Crystal; Symmetry; Case; Theory; Remark; Result
MgNiAu6; P4/mmm; Al_Mg, 1 of 4 replaced; hybrid DFT (HSE06); -; density of states within about 0.4 eV of the Fermi energy 0.298 states/eV per atom
CaGa2Sn; Pnma; Mg_Sn, 1 of 8 replaced; vdW-DF2; -; density of states within about 0.4 eV of the Fermi energy 0.291 states/eV per atom
NaTi5Se8; C2/m; V_Ti⁰ (site 3 of 3), 28-site supercell; GFN1-xTB (tight binding); -; density of states within about 0.4 eV of the Fermi energy 2.129 states/eV per atom
PdAu2Zn2; R-3m; neutral Au-on-Zn antisite, 35-atom cell; r2SCAN+SOC; -; density of states within about 0.4 eV of the Fermi energy 0.234 states/eV per atom
Ti2SiMoC4; P3m1; -; DFT-PBEsol; -; density of states within about 0.4 eV of the Fermi energy 0.391 states/eV per atom
Bi2O2Te (bismuth oxytelluride); I4/mmm; Cu_Bi, 1 of 10 replaced; hybrid DFT (HSE06); -; "density of states within about 0.4 eV of the Fermi energy 0.130 states/eV per atom; spin polarization near the Fermi level -0.83 %; total spin moment m_s of the cell 1.028 μB; highest spin magnetic moment among all atomic sites 0.721 μB"
Au13Ag3; Amm2; -; DFT-PBEsol; doubtful; density of states within about 0.4 eV of the Fermi energy 0.272 states/eV per atom
ordered Ge2.5Si4.5C; Pmm2; -; r2SCAN+SOC; -; density of states within about 0.4 eV of the Fermi energy 0.031 states/eV per atom
corundum-type titanium(III) oxide; -; -; rVV10; -; density of states within about 0.4 eV of the Fermi energy 0.608 states/eV per atom
La6NiSn2; Fm-3m; Cu substituting for Ni, 1 in 4; DFT (r2SCAN); -; density of states within about 0.4 eV of the Fermi energy 1.010 states/eV per atom
Co2NiCuAl4; Pmm2; Pt_Co (site 2 of 2), 1 of 8 replaced; HSE12s; -; density of states within about 0.4 eV of the Fermi energy 0.188 states/eV per atom
NaPt3O4; Pm-3n; C_O, 1 of 16 replaced; MS-PBEl; -; density of states within about 0.4 eV of the Fermi energy 0.172 states/eV per atom
HfZr2TaN4; P3m1; V_N⁰ (next to 3 Hf and 3 Zr), 32-site supercell; DFT-PBEsol; -; density of states within about 0.4 eV of the Fermi energy 0.327 states/eV per atom
PdAgTl2Cl6; I4/m; -; DFT (r2SCAN); -; density of states within about 0.4 eV of the Fermi energy 0.228 states/eV per atom
Ru2NiAl2; I4mm; Al_Ru⁰ (next to 8 Al, 1 Ni and 5 Ru), 25-site supercell; hybrid DFT (HSE06); -; density of states within about 0.4 eV of the Fermi energy 0.518 states/eV per atom
Ca8As5P; I-4; Ge substituting for As (site 1 of 2), 1 in 10; r2SCAN+SOC; -; density of states within about 0.4 eV of the Fermi energy 0.459 states/eV per atom
CsCl-type ruthenium aluminide; -; Sb_Al, 12.5% Sb-doped; hybrid DFT (HSE06); doubtful; density of states within about 0.4 eV of the Fermi energy 0.439 states/eV per atom
ordered PtSe1.5Te0.5; C2/m; In_Pt (next to 5 Se and 1 Te), 1 of 12 replaced; rVV10; -; density of states within about 0.4 eV of the Fermi energy 0.294 states/eV per atom
Pt7Cu4; P-1; Cu_Pt⁰ (site 2 of 4), 33-site supercell; BEEF-vdW; -; density of states within about 0.4 eV of the Fermi energy 0.851 states/eV per atom
LaYBi2; R-3m; Ge_Bi, 1 of 14 replaced; r2SCAN+SOC; -; density of states within about 0.4 eV of the Fermi energy 0.206 states/eV per atom
MgNb2Ir3; P4/mmm; Ir_Mg⁰, 24-site supercell; HSEsol; -; density of states within about 0.4 eV of the Fermi energy 0.725 states/eV per atom
Mg14CuAl; P-6m2; neutral Al interstitial, 48-atom cell; HISS; -; density of states within about 0.4 eV of the Fermi energy 0.313 states/eV per atom
Ir7Al; Fm-3m; Zn substituting for Al, 1 in 4; HSE12; doubtful; density of states within about 0.4 eV of the Fermi energy 0.451 states/eV per atom
Co2PtTe4; Fd-3m; Te_i⁰, 28-site supercell; hybrid DFT (HSE06); -; density of states within about 0.4 eV of the Fermi energy 0.253 states/eV per atom
HfTaNb2C4; R3m; P_C (next to 3 Hf and 3 Nb), 1 of 16 replaced; hybrid DFT (HSE06); -; density of states within about 0.4 eV of the Fermi energy 0.215 states/eV per atom
Ni4Au3Al; Fmmm; -; SG4; doubtful: the average over energy may be far from the value at the Fermi level itself, and can even change the other way; density of states within about 0.4 eV of the Fermi energy 0.887 states/eV per atom
Sc2ZnAl3; Pmm2; -; TM; doubtful; density of states within about 0.4 eV of the Fermi energy 0.521 states/eV per atom
MgPtAl5; P4/mmm; V_Al⁰ (12-fold site), 28-site supercell; OFR2; -; density of states within about 0.4 eV of the Fermi energy 0.361 states/eV per atom
Hf2Zr2Co2In5; P2/m; -; hybrid DFT (HSE06); -; density of states within about 0.4 eV of the Fermi energy 0.361 states/eV per atom
In5GaN4Sb2; Cm; As_N (site 3 of 4), 12.5% As-doped; DFT-PBEsol; -; density of states within about 0.4 eV of the Fermi energy 0.174 states/eV per atom
Sc4AgGa2Al; R-3m; Al_Sc⁰ (next to 1 Ag, 3 Al and 4 Ga), 32-site supercell; DFT (r2SCAN); -; density of states within about 0.4 eV of the Fermi energy 0.638 states/eV per atom
Au4In4Bi3Sb; Cm; In_i⁰, 36-site supercell; DFT-PBEsol; -; density of states within about 0.4 eV of the Fermi energy 0.417 states/eV per atom